Calculated properties

We ran DD-RSH-CAM on Pb substituting for Mg (PbMg) in ordered Mg0.5Zn0.5Se (P-4m2) (alloy with ordered site occupancies) (remark: spin-orbit coupling matters here, and is left out) and found that its double donor level (2+/1+) above Ev is 1.16 eV, its double donor level (2+/1+) below Ec is 2.59 eV, its donor level (1+/0) above Ev is 1.68 eV and its donor level (1+/0) below Ec is 2.07 eV.

When an In atom (bonded to 6 O; 3.66 Å from the defect) at an O vacancy (charge +2; the missing O was bonded to 1 In, 2 Ga and 1 Zn; nearest metals In at 2.4 Å, Ga at 2.5 Å, Zn at 2.7 Å, Ga at 2.8 Å and Zn at 3.2 Å) in amorphous In-Ga-Zn-O (In:Ga:Zn = 1:4:1) is calculated with HSE06 on r²SCAN geometries (remark: such values missed their lab check, which had only other elements; a learned potential made the glass; includes a lasting rearrangement of the glass), the ¹¹⁵In quadrupolar coupling constant C_Q is -82 MHz.

When an ordered monolayer of the phosphonic acid C6H7O3P (R-PO(OH)2 → RPO3H* + ½ H2, R = phenyl) on pristine TiC(100) (molecular coverage 4.29 nm⁻², 2 per periodic cell) is calculated with r²SCAN+rVV10 on rev-vdW-DF2 geometries (remark: this kind of calculation missed its lab check; such changes were mostly too negative), the coating-induced work function change is -0.48 eV.

We ran ωB97M-V/SMD//B3LYP-D4 on the Si-C bond of SiF3-C6H5 cleaved by water in aqueous solution (a cluster model of an as-made or plasma-treated low-k film) (alternative associative route rather than the lowest found, in neat water with 3 additional explicit waters) (remark: this method missed its lab check) and found that its ΔG‡(25 °C, largest rise from reactants or any earlier minimum) is 123.3 kJ/mol.

We ran harmonic transition-state theory on RPBE//rev-vdW-DF2 on HCOOH* → COOH* + H* on Rh(211) already carrying 2.8 × 10¹⁴ CH2CHCH2/cm² (1.07 nm² surface supercell) (remark: the layer rearranges into a higher form than its reference, and a lower one may exist) and found that its log10 of the reverse reaction rate per site in s⁻¹ at unit coverages and 300 °C is 4.7.

We ran harmonic transition-state theory on rev-vdW-DF2 on the elementary step CH3CH2OH(ad) → CH3CH2O(ad) + H(ad) on acac-modified Ru(0001) (ligand density 2.5 nm⁻²) (1.59 nm² cell, acac: acetylacetonate) (remark: this method missed its lab check on clean surfaces' barriers; the barrier may be too high, as the path starts above the reactants' lowest state) and found that its log10 of the forward rate constant in s⁻¹ at 200 °C is 5.6, its log10 of the forward rate constant in s⁻¹ at 300 °C is 7.0 and its log10 of the forward rate constant in s⁻¹ at 400 °C is 8.0.

We ran HSE06 on Cl on C's site next to vanadium (V, which isn't a vacancy) on Si's site in 4H-SiC (P63mc) (4H polytype, charge -1, spin 3/2, on the hexagonal site of C and the hexagonal site of Si, about Cs symmetry, nucleus: Si with 4 C at 1.85 to 1.90 Å, 2.78 Å from the atom with the most spin, mean of 2 alike) (remark: the isotropic part lacks core polarization) and found that its ²⁹Si isotropic hyperfine coupling constant is -7.48 MHz and its anisotropic ²⁹Si hyperfine constant b (A∥ = a + 2b) is 0.74 MHz.

We ran PBEsol on the band of the umbrella of CH3 bonded to Si (2 modes per cell) at the reacting site after the step O-H* + SiMe3(NEt2) → O-SiMe2(NEt2)* + CH4 on α-cristobalite SiO2(101) with 4.9 single silanols per nm² (1.6 nm² cell) (remark: not checked against measurements; the product may have lower forms; rough, from few k-points) and found that its IR intensity per cell summed over both in-plane directions is 85 km/mol.

When a (111) superlattice composed of the perovskites BaTiO3 and BaZrO3 (2 and 2 cation planes in turn, stress-free, space group Cm, pseudocubic axes a ≤ b ≤ c) is calculated with PBEsol on r²SCAN+rVV10 geometries (remark: this method missed its lab check), the ion-clamped dielectric constant in the a direction is 5.64, the high-frequency dielectric constant along b is 5.64 and the optical permittivity ε∞ along c is 5.58.

We ran PBEsol on a single yttrium atom on the (0001) face of titanium (remark: the same calculation in r2SCAN+rVV10 missed its lab check on barriers; the program warned about an electronic state) and found that its activation energy for adatom hopping along the easiest direction is 0.072 eV.

We ran r²SCAN ΔSCF on r²SCAN+rVV10 geometries on a C atom (bonded to 2 C and 2 Co) of intact adsorbed dicobalt hexacarbonyl tert-butylacetylene on bare monoclinic HfO2(-111) (coverage 0.76 per nm²) (remark: not checked against measurements; at best metastable, as a reacted form is lower) and found that its initial-state part of the C 1s shift (relative to C bonded to 2 C and 2 Co in gaseous CCTBA) is -0.28 eV.

We ran transition-state theory on RPBE//r²SCAN+rVV10 on the ligand transfer F* + BCl3 → Cl* + BFCl2, which hands Cl to a top Al atom (originally bonded to 5 F) on non-crystalline AlF3 (surface unit cell of 1.39 nm²) (remark: r2SCAN+rVV10 missed its lab check on barriers; one site of one small amorphous model; the barrier may be largely the molecule's release from another site) and found that its log10 of the rate per empty site in s⁻¹ for gas-phase reactant at 1 Torr crossing the barrier at 150 °C is -6.3, its log10 of the rate per empty site in s⁻¹ for gas-phase reactant at 1 Torr crossing the barrier at 250 °C is -4.9 and its log10 of the rate per empty site in s⁻¹ for gas-phase reactant at 1 Torr crossing the barrier at 350 °C is -3.9.

We ran r²SCAN on a Ga atom (neighbours O at 1.87, 2.00, 2.05 and 2.06 Å; H at 1.52 Å; nearest metal Ga at 3.03 Å; 1.52 Å from the defect) at an O vacancy with one H 2.5 Å away (charge -1; as H on metal; the missing O was bonded to 3 Ga; the metals nearest to the vacant site are Ga at 1.1 Å, Ga at 1.6 Å, Ga at 2.5 Å, Ga at 3.1 Å and Ga at 3.4 Å) in amorphous Ga2O3 (remark: not checked against measurements; a learned potential made the glass; metals trap two of the electrons; without the cell's charged background, about 0.2 eV higher per unit of positive charge; with the core hole its sign may differ) and found that its initial-state gallium 1s core-electron binding energy minus its mean value in the film without defects is -0.37 eV and its ΔEB(Ga 1s, initial state) with respect to the same site in the defect-free cell is -0.56 eV.

We ran HSE06 (partly with r²SCAN force constants) + T-matrix and Boltzmann transport on a substitutional Te atom (TeGe) in Ge (neutral defects at 1e20 cm⁻³) (remark: the same calculation in r2SCAN missed its lab check; from a small supercell, whose images affect the defect strongly; the force constants are rough) and found that its average defect scattering rate of 0.5 THz phonons from mass contrast alone is 0.0062 ns⁻¹, its average defect scattering rate of 1 THz phonons from mass contrast alone is 0.12 ns⁻¹, its average defect scattering rate of 1.5 THz phonons from mass contrast alone is 1.1 ns⁻¹, its average defect scattering rate of 2 THz phonons from mass contrast alone is 12 ns⁻¹, its average defect scattering rate of 3 THz phonons from mass contrast alone is 10 ns⁻¹ and its average defect scattering rate of 4 THz phonons from mass contrast alone is 4.2 ns⁻¹.

When Si–Ge bond cleavage in Si(GeH3)(SiH3)(OH)-GeH3 (a cluster model of SiGe) by HF in aqueous solution (associative pathway, 3 additional explicit waters, etchant concentration 1 mol/L) is calculated with PBE0-D3(BJ)/SMD//B3LYP-D4 (remark: this method missed its lab check; ωB97M-V's barriers for Ge and SiGe are far above those from measured etch rates), the ΔG‡(25 °C, largest rise from reactants or any earlier minimum) is 77.7 kJ/mol and the log10 of the pseudo-first-order Eyring rate constant per bond in s⁻¹ at 25 °C and 1 mol/L etchant is -0.8.

We ran dielectric-dependent range-separated hybrid r²SCAN on Cl on N's site beside a vacancy of N in free-standing monolayer h-BN (remark: such values missed their lab check) and found that its double donor level (2+/1+) above Ev is -0.14 eV, its (+2/+1) charge transition level relative to the vacuum level is -7.99 eV, its donor level (1+/0) above Ev is 2.47 eV, its (+1/0) charge transition level relative to the vacuum level is -5.38 eV, its acceptor level (0/1−) above Ev is 4.89 eV and its (0/-1) charge transition level relative to the vacuum level is -2.96 eV.